* tetragonal Au₂NbAl (P4/mmm): r2SCAN (remark: metallic, and in good metals electrons carry most of the heat) B/G 3.09, longitudinal acoustic velocity 4.36 km/s, shear wave velocity 2.07 km/s, average acoustic velocity 2.33 km/s, Θ_D 272 K, minimum lattice thermal conductivity κ_min 0.73 W m-1 K-1